formula  system  functional  remark  smallest-magnitude principal value of the ¹⁹⁹Hg hyperfine tensor [MHz]  intermediate-magnitude principal value of the ¹⁹⁹Hg hyperfine tensor [MHz]  largest principal ¹⁹⁹Hg hyperfine interaction constant by absolute value [MHz]
cassiterite (tin dioxide)  Hg_Sn defect, charge 0, spin 1, about D2h symmetry, nucleus: Hg with 6 O at 2.13 to 2.17 Å, part of the defect and with the most spin  hybrid DFT (HSE06)  the isotropic part lacks core polarization  -1511  -1513  -1565